First-principles data

r2SCAN+rVV10 predicts that the etch step (*N)2(*NH)SiF + CH3F(g) → (*N)2SiF2 + *NH(CH3) (CH3F breaking the Si-N back bond (to *NH)) on β-Si$_3$N$_4$(0001) with F and NH coverages of 6.0 and 6.0 nm⁻² (1.50 nm² supercell) has a change in surface-normal dipole per cell with products adsorbed vs. the pre-reaction surface (outward positive) of 0.05 e Å.
r2SCAN+rVV10 predicts that Sn on W's site in free-standing monolayer 2H-WSe2 (remark: such values missed their lab check) has a charge-state transition level (-/2-) referenced to the VBM of 1.73 eV, a charge-state transition level (-/2-) under the CBM of -0.03 eV and a position of the -1/-2 defect transition level relative to E$_{vac}$ of -3.62 eV.
PBE0-D3(BJ) predicts that the gas-phase reaction CrBr3 → CrBr2 + Br has a Cr-Br bond distance to the departing ligand in the reactant complex of 2.269 angstrom, a total Wiberg-Mayer bond order to the leaving ligand of 0.91, a relaxed force constant of the breaking bond of 216 N/m, a sum of Bader atomic charges over the leaving ligand in the reactant of -0.47 e and a vertical bond dissociation energy, electronic energy only of 250 kJ/mol.
ωB97M-V/SMD//B3LYP-D4 predicts that the aqueous cleavage of the B-N bond of B(OH)2-NHB(NH2)2 (a cluster model of boron nitride) by water (+3 explicit H2O, pure H2O, associative) (remark: this method missed its lab check) has an overall free-energy barrier ΔG‡ (25 °C, largest climb from the reactants or any earlier minimum) of 90.8 kJ/mol and a log₁₀(k$_{TST}$/s⁻¹) per bond (pure H₂O, 25 °C) of -3.1.
PBEsol + transition-state theory with r2SCAN vibrations predicts that the Si atom adsorbed on the Si-terminated (110) surface of Pt$_2$Si (space group I4/mmm) (unreconstructed surface, lowest-energy termination) (remark: the same calculation in r2SCAN missed its lab check on pure metals' adatoms) has a log10[D$_d$ (cm²/s)] across [$\bar{1}$10] at T = 300 °C of -5.5, a log10 of the surface mass-transport diffusivity δD (cm³/s) at 100 °C across [$\bar{1}$10], stoichiometric crystal of -35.6, a log10 of the surface mass-transport diffusivity δD (cm³/s) at 300 °C across [$\bar{1}$10], stoichiometric crystal of -26.9 and a log10 of the surface mass-transport diffusivity δD (cm³/s) at 400 °C across [$\bar{1}$10], stoichiometric crystal of -24.5.
r2SCAN-D4//ωB97X-D3(BJ) gives the gas-phase dissociative electron attachment e⁻ + HfF2(NMe2)2 → HfF(NMe2)2 + F⁻ (remark: not checked against measurements) a thermochemical reaction threshold ΔE(0 K) of 3.62 eV.
PBE0-D3(BJ) gives gaseous [TaMe5]2 a shortest Ta-C distance, centre to ligand of 2.135 angstrom, an upper end of the range of central Ta to ligand C distances of 2.163 angstrom, an IAO net atomic charge on the central tantalum atom of 1.58 e, a QTAIM atomic charge q(Ta) at the central atom of 2.37 e and a spacing between the two central atoms of 5.642 angstrom.
rev-vdW-DF2 predicts that HCOOH/Cu(111), clean surface (coverage 1.14 × 10¹⁴ cm⁻², molecular state) (remark: the same calculation in r2SCAN+rVV10 missed its lab check) has an adsorption energy, defined as E(adsorbate/surface) − E(surface) − E(free adsorbate) of -0.43 eV.
PBEsol + Boltzmann transport with a constant mean free path predicts that MoSi2-type Ti$_2$Zn (space group I4/mmm, No. 139) (structure optimized with r2SCAN) (remark: the same calculation in r2SCAN missed its lab check) has a low-field ordinary Hall constant at 295 K for a field applied along the a direction (positive if hole-like) of -0.793 ×10⁻¹⁰ m³/C, a R$_H$ (ordinary, B → 0, B ∥ c, T = 295 K, negative if electron-like) of -1.32 ×10⁻¹⁰ m³/C and a directionally averaged low-field Hall coefficient R$_0$ at T = 295 K of -0.970 ×10⁻¹⁰ m³/C.
r2SCAN on r2SCAN+rVV10 geometries gives the 180° domain wall on the (11$\bar{2}$0) plane in wurtzite Al$_{0.833}$Sc$_{0.167}$N (a-plane (armchair) inversion domain boundary, one random occupation of 240 lattice sites) (remark: not checked against measurements) a domain-wall energy of 249 mJ/m² and a mean areal energy barrier for flat-wall motion over one step of 250 mJ/m².
PBE0-D3(BJ)//ωB97X-D3(BJ) predicts that the gas-phase encounter complex of MoF$_6$ and Si(NH$_2$)(OSiH$_3$)$_3$ leading to Mo(NH$_2$)F$_5$ and SiF(OSiH$_3$)$_3$ (singlet; second reactant: a molecular model of an amino group on oxide; surface modeled: silicon oxynitride) (remark: not checked against measurements) has an enthalpy relative to the separated reactants at 298 K of -41.4 kJ/mol.
ωB97M-V//PBE0-D3(BJ) gives the gas-phase reaction IrF5 + NH3 → IrF4(NH2) + HF (remark: not checked against measurements; a ground state's spin is unsure) a reaction enthalpy at 298 K of -134.4 kJ/mol, a G(products) − G(reactants) at 298 K and 1 bar of -126 kJ/mol, a G(products) − G(reactants) at 500 K and 1 bar of -121 kJ/mol and a G(products) − G(reactants) at 700 K and 1 bar of -117 kJ/mol.